Calculated properties

Formula, Symmetry, System, observed, Method, Remark, Result
GeSi2N4(010) surface, "P21/m, monoclinic", 7.4 Å film, -, LAK, -, ionisation energy 6.07 eV
WMoO4, P-6m2, "neutral W vacancy, 24-atom cell", -, PBE+D3(BJ), -, theoretical energy separation between the highest filled and lowest empty states 0.000 eV; theoretical largest gap near EF 0.365 eV
Si3GeO8, "P2, monoclinic", -, -, SevenNet-0+D3(BJ) (machine-learned potential), -, enthalpy of mixing ΔH_mix from the Pbcn end members GeO2 and SiO2 12.27 meV/atom
rock-salt barium sulphide(110) surface, -, 17.8 Å film, "BaS (cubic, Fm-3m): ionisation energy = 4.9 eV (298 K, photoelectric threshold)", GGA-PBE, -, ionisation energy 3.69 eV
ZrTiSi2(100) surface, "Pmn21, orthorhombic", 7.5 Å film, -, LDA, -, E_vac − EF 3.72 eV
Ag2Cd, Immm, "(001) surface, 9.0 Å film", -, GGA-PBE, -, E_vac − EF 4.19 eV
MgZnGe2O6, "R3, rhombohedral", -, -, AM05, -, theoretical energy gap 2.75 eV
Ta3CN2, "Pmm2, orthorhombic", "neutral Ta-site vacancy (site 1 of 4), 24-atom cell, from the pure elements", -, SevenNet-l3i5 (machine-learned potential), -, E_form 3.59 eV
TiCrAlC(10-10) surface, "P-3m1, trigonal", 7.7 Å film, -, GGA-PBE, doubtful, surface energy σ 2.75 J/m2
CsCu2Br3, Cmcm, "neutral Cs vacancy, 24-atom cell", -, LDA, -, total spin moment ms of the cell 1 Bohr magnetons; maximum site-projected spin moment 0.081 Bohr magnetons
HgIn(11-20) surface, "R-3m, rhombohedral", 11.1 Å film, -, GGA-PBE, -, density of states within about 0.2 eV of the Fermi energy 0.498 states/eV per atom
ZrPI, "P3m1, trigonal", "two-dimensional structure, 2 layers", -, r2SCAN+rVV10, -, harmonic average of the effective mass of holes over crystal directions 0.398 m_e
In6Se5S, Cm, -, -, SevenNet-l3i5+D3(BJ) (machine-learned potential), -, bulk elastic modulus 22 GPa
rock-salt titanium monocarbide(110) surface, "Fm-3m, cubic", 15.3 Å film, -, WC, -, density of states within about 0.2 eV of the Fermi energy 0.325 states/eV per atom
InGaAl2N4, Pmm2, "neutral Ga vacancy, 32-atom cell", -, GGA-PBE, -, total spin moment ms of the cell 3 Bohr magnetons; maximum site-projected spin moment 0.440 Bohr magnetons
cassiterite (stannic oxide), -, "(110) slab, 10.2 Å film", -, GGA-PBE, -, surface energy σ 1.02 J/m2
Pb4CdSTe4, "Cm, monoclinic", "neutral Cd antisite on the Pb site (site 1 of 4), 30-atom cell", -, HSE06@PBE, -, theoretical largest gap near EF 0.890 eV; theoretical energy separation between the highest filled and lowest empty states 0.890 eV
Si2CGe(11-20) surface, "P3m1, trigonal", 3.5 Å film, -, GGA-PBE, -, electron affinity χ 4.20 eV
hexagonal close-packed metallic rhodium, -, -, -, GGA-PBE, doubtful, mean Fermi speed 3.885 10⁵ m/s
YNi4B, "P6/mmm, hexagonal", -, -, SevenNet-l3i5 (machine-learned potential), -, ΔEf -0.50 eV per atom
HfTaNb2N4, P3m1, "neutral Ta-on-Nb antisite (site 1 of 2), 32-atom cell", -, r²SCAN, -, average outward movement of the atoms coordinating the defect site -0.016 Å; maximum change in position of a host atom 0.017 Å
HfTiSi2, -, "slab cut parallel to the (010) plane, about 10 Å thick (on the ordered crystal's own axes), with Ta for the outermost Hf", -, RPBE, -, E_vac − EF 3.94 eV
NbMoS2Se2, "Pm, monoclinic", -, -, SCAN, doubtful: it includes the strain energy of another functional's geometry, ΔEf -0.91 eV per atom
GaAl4P5, Imm2, -, -, PET-OMAD-S+D3(BJ) (machine-learned potential), -, mean atomic volume 19.9 Å³/atom
Sn4Se3S5, "Cm, monoclinic", -, -, PBE+D3(BJ), -, effective mass of electrons 0.48 m_e
MnNiCl2Br2, C2/m, -, -, LDA, -, theoretical energy gap 0.00 eV
B3 aluminium phosphide, -, "Se replacing P, 1 in 16", -, PBE+D3, doubtful: it includes the strain energy of another functional's geometry, substitution energy E_sub 0.54 eV
HfRuP, P31m, "S substituting for P (next to 6 Hf and 3 Ru), 1 in 9", -, GGA-PBEsol, -, density of states within about 0.4 eV of the Fermi energy 0.483 states/eV per atom
Ru2ZnSi(110) surface, "P4/mmm, tetragonal", 4.1 Å film, -, GGA-PBEsol, -, density of states within about 0.2 eV of the Fermi energy 1.386 states/eV per atom
NaLaO2, I41/amd, "(001) surface, 14.2 Å film", -, GGA-PBEsol, -, electron affinity χ 1.10 eV
fcc iridium(001) surface, "Fm-3m, cubic", 7.7 Å film, "work function = 5.67 eV (fcc, single crystal, (001) face)", GGA-PBE, -, E_vac − EF 5.58 eV
Nb6CN2, "P-3m1, trigonal", "neutral interstitial C, 36-atom cell", -, GGA-PBE, -, density of states within about 0.4 eV of the Fermi energy 0.419 states/eV per atom